Simulation summary

At the SevenNet-0 (machine-learned potential) level, CeSn3S8 [Pm-3m] shows a bulk modulus B0 of 72 GPa.
According to Stillinger-Weber (force field), ZnCd2Se3 [P3m1] has a cell volume per atom of 25.9 Å^3/atom.
At the GGA-PBEsol level, Mg2AgAuO4 [Cmmm] shows a bulk modulus B0 of 141 GPa.
According to HSE06, a (001)-oriented Ga2Zn3Ag2 surface [C2/m] (slab thickness = 19.6 Å) (remark: doubtful: it includes the strain energy of another functional's geometry) has a surface formation energy of 0.72 J/m2.
At the GGA-PBEsol level, Li3La3Sb4 [I-43d] shows a formation energy from the elements of -0.91 eV per atom.
In the lab, SnO2 (P42/mnm) shows a band gap of 3.6 eV (n-type). At the HSE06 level, Mn substituting for Sn in pyrite-type SnO2 [Pa-3] (1 in 16) shows a theoretical largest eigenvalue gap in the neighborhood of the Fermi level of 2.916 eV, a theoretical E_LUMO − E_HOMO of 2.916 eV, a net spin magnetisation per cell of 3 μB and a maximum spin magnetic moment on a single atom of 2.896 μB.
According to GGA-PBEsol, the (10-10) surface of PdRuF6 [R-3] (4.3 Å film) has a vacuum work function of 7.20 eV.
At the r²SCAN level, La3Y2Sc4Ga6 [F222] shows a D_calc of 5.214 g/cm^3, an average distance from each atom to its closest neighbor of 2.839 Å, a unit cell dimension a of 6.369 Å, a cell parameter along the b axis of 12.49 Å, a c-axis length of 19.11 Å and an average distance between Sc and its 8 nearest neighbours of 3.048 Å.
According to r²SCAN, the (11-20) surface of Ru2PtNiAl4 [R-3m] (10.5 Å film) has an average distance from each atom to its closest neighbor of 2.502 Å, a film thickness t from the outermost nuclear positions of 8.613 Å and a smallest interatomic separation of 2.422 Å.
According to optB88-vdW, LuScCu2O2SeS [Imm2] (remark: doubtful: it includes the strain energy of another functional's geometry) has a formation energy from the elements of -2.14 eV per atom.
At the TASK level, the (100) surface of HgTlCl [P4/nmm] (6.5 Å film) shows an electron affinity of 2.26 eV.
At the SG4 level, V substituting for W in ZnWN2 [P63mc] (1 in 8) (remark: doubtful: it includes the strain energy of another functional's geometry) shows a substitution energy of -0.54 eV.